## Tl<sub>3</sub>BiF<sub>6</sub> (C2/m)
DFT-HSE06 results
calculated energy band gap: 3.83 eV